Simulation summary

| Compound | Space group | Functional | Remark | Result |
|---|---|---|---|---|
| CsCoS₂ | Immm | DFT-r2SCAN | - | E_f -0.9 eV per atom |
| ordered Mg₀.₇₅Zn₀.₂₅S₀.₂₅Te₀.₂₅Se₀.₅ | Amm2 | PET-OMAD-S (machine-learned potential) | without LO-TO splitting | highest-frequency Γ mode without LO–TO splitting 315 cm⁻¹ |